First-principles data

the gas-phase dissociative ionization e⁻ + BH3(NH3) → BH2(NH3) + H⁺ + 2 e⁻ | PBE0-D3(BJ)//ωB97X-D3(BJ) (remark: not checked against measurements) | thermochemical threshold at 0 K 17.79 eV
the gas-phase dissociative electron attachment e⁻ + CrOBr → CrO + Br⁻ | B2GP-PLYP-D3(BJ)//ωB97X-D3(BJ) (remark: not checked against measurements; spin-contaminated) | thermochemical threshold at 0 K 0.58 eV
As(SiH3)2⁺ (isomerized) + SiH3 + 2e⁻ channel in electron-impact ionization of gas-phase As(SiH3)3 | B2GP-PLYP-D3(BJ)//ωB97X-D3(BJ) (remark: not checked against measurements) | thermochemical threshold at 0 K 10.79 eV
process TiF3(NH2)(g) + e⁻ → TiF2(NH2)(g) + F⁺(g) + 2e⁻ | ωB97M-V//ωB97X-D3(BJ) (remark: not checked against measurements) | thermochemical threshold at 0 K 23.07 eV
gas-phase dissociative electron attachment e⁻ + GeCl3(dmae) → GeCl3⁻ + dmae, dmae: 2-dimethylaminoethoxo | ωB97M-V//ωB97X-D3(BJ) (remark: not checked against measurements) | thermochemical threshold at 0 K -0.11 eV
the gas-phase dissociative electron attachment e⁻ + SnOCl2 → SnOCl⁻ + Cl | r2SCAN-D4//ωB97X-D3(BJ) (remark: not checked against measurements) | thermochemical threshold at 0 K -0.31 eV
the gas-phase ion-pair formation e⁻ + TaOCl → TaCl⁺ + O⁻ + e⁻ | ωB97M-V//ωB97X-D3(BJ) (remark: not checked against measurements; a ground state's spin is unsure; spin-contaminated; lacks the spin-orbit correction) | thermochemical threshold at 0 K 13.81 eV
electron-impact dissociative attachment of HNSi gas forming NH and Si⁻, parent molecule: iminosilylene | ωB97M-V//ωB97X-D3(BJ) (remark: not checked against measurements) | thermochemical threshold at 0 K 5.32 eV
gas-phase ion-pair formation e⁻ + ReO(NMe2) → ReO⁻ + NMe2⁺ + e⁻ | PBE0-D3(BJ)//ωB97X-D3(BJ) (remark: not checked against measurements; a ground state's spin is unsure; the ion is taken intact, though it has a lower isomer) | thermochemical threshold at 0 K 11.07 eV
dissociative electron attachment to gas-phase BBr2(SH) producing BBr2⁻ and SH | r2SCAN-D4//ωB97X-D3(BJ) (remark: not checked against measurements) | thermochemical threshold at 0 K 2.87 eV
gas-phase dissociative electron attachment e⁻ + SnMe3(CF3) → SnMe2(CF3) + CH3⁻ | r2SCAN-D4//ωB97X-D3(BJ) (remark: not checked against measurements) | thermochemical threshold at 0 K 2.83 eV
ionizing electron–YI2(OH) collision in the gas phase that yields the YI2 cation, a neutral OH fragment and 2 free electrons | ωB97M-V//ωB97X-D3(BJ) (remark: not checked against measurements) | thermochemical threshold at 0 K 12.16 eV
dissociative electron attachment to gas-phase Te(SiH3)2 producing Te(SiH3)⁻ and SiH3 | PBE0-D3(BJ)//ωB97X-D3(BJ) (remark: not checked against measurements) | thermochemical threshold at 0 K 0.33 eV
the gas-phase dissociative ionization e⁻ + La(iPrCp)3 → La(iPrCp)2 + iPrCp⁺ (rearranged) + 2 e⁻ | ωB97M-V//ωB97X-D3(BJ) (remark: not checked against measurements) | thermochemical threshold at 0 K 11.54 eV
dissociative electron attachment to gas-phase W(CO)2(NH3) producing W(CO)(NH3)⁻ and CO | PBE0-D3(BJ)//ωB97X-D3(BJ) (remark: not checked against measurements) | thermochemical threshold at 0 K 1.79 eV
the gas-phase dissociative electron attachment e⁻ + SnF4(PH3) → SnF3(PH3)⁻ (as loosely held pieces) + F | PBE0-D3(BJ)//ωB97X-D3(BJ) (remark: not checked against measurements) | thermochemical threshold at 0 K 0.74 eV
e + VOF → F + VO+ + 2e (dissociative ionization, gas phase) | PBE0-D3(BJ)//ωB97X-D3(BJ) (remark: not checked against measurements) | thermochemical threshold at 0 K 12.93 eV
the gas-phase dissociative electron attachment e⁻ + CF3CH=CF2 → CF3CHCF + F⁻, parent molecule: 1,1,3,3,3-pentafluoropropene | CCSD(T)//ωB97X-D3(BJ) (remark: not checked against measurements) | thermochemical threshold at 0 K 2.11 eV
SiCl2(NSi2H6)⁻ formation by electron attachment to gas-phase SiCl3(NSi2H6) with loss of a neutral chlorine atom | B2GP-PLYP-D3(BJ)//ωB97X-D3(BJ) (remark: not checked against measurements) | thermochemical threshold at 0 K 2.16 eV
gas-phase dissociative ionization e⁻ + WOCl4(NHMe2) → WOCl3(NHMe2)⁺ + Cl + 2 e⁻ | PBE0-D3(BJ)//ωB97X-D3(BJ) (remark: not checked against measurements) | thermochemical threshold at 0 K 9.89 eV
dissociative electron attachment to gas-phase Se(CF3)2 forming CF3⁻ and Se(CF3) | B2GP-PLYP-D3(BJ)//ωB97X-D3(BJ) (remark: not checked against measurements) | thermochemical threshold at 0 K 0.93 eV
ion-pair production in the gas phase (e + FeCl(CO) → CO⁺ + FeCl⁻ + e) | r2SCAN-D4//ωB97X-D3(BJ) (remark: not checked against measurements) | thermochemical threshold at 0 K 14.30 eV
electron-impact ion-pair formation from gas-phase SbCl5 giving SbCl4⁺ and Cl⁻ | PBE0-D3(BJ)//ωB97X-D3(BJ) (remark: not checked against measurements) | thermochemical threshold at 0 K 7.08 eV
the gas-phase ion-pair formation e⁻ + BMe2(NHtBu) → BMe2⁻ + NHtBu⁺ (rearranged) + e⁻ | B2GP-PLYP-D3(BJ)//ωB97X-D3(BJ) (remark: not checked against measurements) | thermochemical threshold at 0 K 10.43 eV